Computed values

Formula, Space group, Case, Functional, Remark, Isotropic ²⁷Al HFCC [MHz], ²⁷Al dipolar hyperfine coupling b (A_∥ = a_iso + 2b) [MHz]
wurtzite AlN, #186, "Cr_Al, charge 0, spin 3/2, about Cs symmetry, nucleus: Al with 4 N at 1.89 to 1.90 Å, 3.11 Å from the atom with the most spin, mean of 2 alike", DD-PBE0 on HSE06 geometries, the isotropic part lacks core polarization, 6.10, 0.77
alpha-Al₂O₃, -, "nearest-neighbor Oᵢ–Ge_Al pair, charge 0, spin 1/2, about C1 symmetry, nucleus: Al with 6 O at 1.82 to 2.13 Å, 1.85 Å from the atom with the most spin", PBEsol on HSE06 geometries, this charge is never the stable one; the isotropic part lacks core polarization, -13.4, 0.82